DFT results

compound & symmetry & case & theory & remark & result & experiment \\
\hline
Mg2Sn2AsP3 & C2 & - & r2SCAN+rVV10 & - & lattice thermal conductivity in its best direction at 300 K by the Boltzmann equation in r2SCAN 16.09 W/(m K) & - \\
Na$_{2}$Rb$_{2}$Se & R-3m & - & isotropic Eliashberg theory in r2SCAN & - & superconducting temperature by isotropic Eliashberg theory in r2SCAN 0.0 K & - \\
As$_{2}$PtSr$_{4}$ & I-42d & - & HSE06 & - & volume 29.9 Å³ per atom & - \\
C$_{8}$Cl$_{4}$Mo$_{2}$NO$_{2}$ & P2/m & - & r2SCAN & - & width of the hyperbolic range of photon energy 1.52 eV; chroma C* 7; lightness L* 55; redness a* 5; yellowness b* 5; least plasma energy over polarisations 0.12 eV & - \\
BiLa$_{3}$ & Pm-3m & - & r2SCAN & - & energy of formation -0.61 eV per atom & - \\
BaGeSn(001) surface & Pnma & - & r2SCAN & - & ionization potential 3.13 eV & - \\
AlIrSi$_{6}$(11-20) surface & R-3 & - & r2SCAN & may be polar & surface energy 1.46 J/m² & - \\
KBC5 & P-6m2 & carriers: electrons & HSE06 & - & electron mass in HSE06, in the lightest direction 0.11 mₑ; electron mass in HSE06, in the heaviest direction 12.17 mₑ; assured density-of-states mass of the electrons in HSE06 0.92 mₑ; complexity factor of the electrons in HSE06 15.4; assured complexity factor of the electrons in HSE06 12.9; least vertical distance from the electrons' band to the next, near its edge, in HSE06 0.00 eV & - \\
CaTe & P63/mmc & - & HSE06 & - & complexity factor of the electrons in HSE06 4; electron mass in HSE06, in the lightest direction 0.37 mₑ; electron mass in HSE06, in the heaviest direction 0.68 mₑ; least vertical distance from the electrons' band to the next, near its edge, in HSE06 0.07 eV; assured complexity factor of the electrons in HSE06 4; assured density-of-states mass of the electrons in HSE06 1.11 mₑ & - \\
N$_{3}$WY & C2/c & - & HSE06 & without LO-TO splitting & top optical phonon 1074 cm⁻¹ & - \\
SrLaNbVO6 & Pc & - & r2SCAN+U & - & volume 12.8 Å³ per atom & - \\
Cu$_{2}$LiSe$_{4}$V & P-42m & temperature: 300 & Boltzmann equation in PET-MAD, on a structure that the potential relaxed and DFT didn't & - & mean lattice thermal conductivity at 300 K by the Boltzmann equation in a learned potential 5.61 W/(m K); lattice thermal conductivity in its best direction at 300 K by the Boltzmann equation in a learned potential 7.25 W/(m K); lattice thermal conductivity in its worst direction at 300 K by the Boltzmann equation in a learned potential 2.33 W/(m K); ratio of the best direction's lattice thermal conductivity to the worst's at 300 K by the Boltzmann equation in a learned potential 3.11; mean lattice thermal conductivity with one isotope of each element at 300 K by the Boltzmann equation in a learned potential 5.71 W/(m K); mean width of the phonons, as a share of their frequency, at 300 K by the Boltzmann equation in a learned potential 1.97 % & - \\
KS$_{3}$Y$_{2}$ & P-3m1 & - & r2SCAN, from the optical spectrum & - & plasma energy of the free electrons 3.11 eV & - \\
Rh$_{2}$Se$_{3}$Si$_{3}$ & R-3 & - & HSE06 & - & computed band gap 1.22 eV & - \\
L10 NiPd & P4/mmm & - & r2SCAN & - & volume 12.9 Å³ per atom & - \\
CuMg$_{4}$O$_{5}$ & C2 & - & r2SCAN+U & - & bulk modulus 166 GPa & - \\
Pd16B3 & C2/c & - & r2SCAN & - & bulk modulus 173 GPa & - \\
TiWRu4ZnSn & P4/mmm & (112) surface & r2SCAN & - & work function 4.48 eV & - \\
ReB$_{2}$ (rhenium diboride) & R-3m & - & optB86b-vdW & - & density 12.52 g/cm³; energy above competing phases 77 meV/atom; states at Fermi level 0.21 per eV per atom & ReB2 (P63/mmc): density = 12.669 g/cm³ (X-ray) \\
BaO$_{24}$Sn$_{3}$Sr$_{4}$Ti$_{8}$ & Pmmm & - & r2SCAN & - & net moment 0.00 μB per atom & - \\
SiS$_{2}$ (silicon disulfide) & Pna2$_{1}$ & - & r2SCAN+rVV10 & - & net moment 0.00 μB per atom & - \\
N$_{2}$Zr$_{3}$(11-23) surface & R-3c & - & r2SCAN & - & work function 3.61 eV & - \\
C$_{7}$Y$_{4}$ & P2$_{1}$/c & - & HSE06 & - & computed band gap 1.19 eV & - \\
chalcopyrite CuBSe2 & I-42d & carriers: holes & full matrix elements in PBEsol, on HSE06's bands & - & hole mobility from full matrix elements 790 cm²/(V s) & - \\
C$_{4}$Na$_{2}$Pd & C2/m & - & HSEsol & - & computed band gap 2.48 eV & - \\
BaLa$_{4}$O$_{13}$Si$_{3}$ & P-3 & - & HSE06 & - & computed band gap 6.49 eV & - \\
ScO (scandium monoxide) & Pmmn & (031)-oriented surface & r2SCAN & - & work function 3.30 eV & - \\
Be$_{13}$Cu$_{2}$Te$_{14}$(101) surface & P222$_{1}$ & - & r2SCAN+rVV10 & - & surface energy 0.58 J/m² & - \\
BeO & P42/mnm & - & harmonic phonons in HSE06 (as a correction to r2SCAN's) & - & mean phonon frequency by HSE06 627 cm⁻¹; zero-point energy by HSE06 116.7 meV per atom; lowest frequency by HSE06 among the waves that double the primitive cell (negative if imaginary) 223 cm⁻¹; top of the phonon spectrum by HSE06 1175 cm⁻¹ & - \\
Mn4Sb2S7 & P-1 & - & PBEsol+U, on the structure from r2SCAN+rVV10 & - & electronic permittivity 12.43 & - \\
InSe (indium monoselenide) & Pnnm & - & HSE06 & - & computed least direct gap 1.86 eV & InSe (rhombohedral, R3m): smallest direct gap = 1.35 eV \\
Ag2BeGeO4 & I-4 & - & strained cells' stresses (r2SCAN) & - & longitudinal modulus, as AMSET was given it 173 GPa & - \\